Simulation summary

Calculations on Hf2Zr2S5O (Cm) with DFT-r2SCAN (remark: doubtful: the cell and its end members may not have kept one structure) yield an energy of mixing ΔE_mix (reference states: HfZrS₃ and HfZrO₃, both in space group C2/m) of 30.76 meV atom⁻¹.